Calculated properties

| Compound | Case | Method | Remark | Result |
|---|---|---|---|---|
| monoclinic Hf0.5Zr0.5O2 (P21/c) alloyed with Sr and Ta at 6.25% and 12.5% of the metal sites, respectively | stress-free, Hf13Zr13Ta4Sr2O64 SQS supercell, one configuration | r2SCAN+rVV10 | - | average dynamical charge of Ta, Born (transverse) 6.12 e; average dynamical charge of Hf, Born (transverse) 5.21 e; average dynamical charge of Zr, Born (transverse) 5.30 e; average dynamical charge of Sr, Born (transverse) 2.62 e; average dynamical charge of O, Born (transverse) -2.60 e |
| Al on Hf's site near the interface of amorphous HfO2 on amorphous Al2O3 | 5.5 Å into the amorphous HfO2 from interface 2, at a site bonded to 6 O | HSE | one site in one model | spin-only total magnetic moment of the supercell, charge state 0 1 μB; nearest-neighbour distance of the Al atom (Al–O), q = 0 1.823 Å; intrinsic atomic orbital (IAO) partial charge of Al in charge state 0 1.18 e; largest atomic Hirshfeld spin population, on O, charge state 0 0.55 μB |
| a-SiCN:H with 21 at.% H (modeled as Si46N32C26H28) | reaction Si-N + H2 → Si-H + H-N of one molecule with one Si-N bond, at one 1.81 Å bond picked as typical, with the attacked Si bonded to 3 N and 1 C, and the leaving N to 3 Si at angles of 113° and 121° to the bond, at the transition state | r2SCAN+rVV10 | the glass is a bond-switching model; other bonds change too | imaginary-mode wavenumber with the rest of the host held rigid 1380 cm⁻¹; r(Si_attacked–N_leaving) 2.06 Å; interatomic distance from the attacked Si center to the attacking H of the reacting molecule 1.75 Å; H(attacking)–H(transferred) distance 1.00 Å; distance between the leaving-group nitrogen and the transferring hydrogen 1.32 Å |
| (-111)-oriented monoclinic HfO2 after surface hydroxylation (2.3 × 10¹⁴ terminal and 2.3 × 10¹⁴ bridging OH groups/cm²) | surface Hf atom (bonded to 6 O, and to N of the adsorbate; 1.8 Å below the adsorbate-free surface's top heavy atom) beside intact adsorbed MeNH2, at a coverage of 0.76/nm² | r2SCAN ΔSCF on r2SCAN+rVV10 geometries | its lab check passed, but had no case like this; its calibration, in a metal, may not carry over; less sure for a transition metal in a compound | Hf 4f7/2 core ionization energy (relative to the vacuum level of the surface with no adsorbate, calibrated using one experimental peak) 21.41 eV |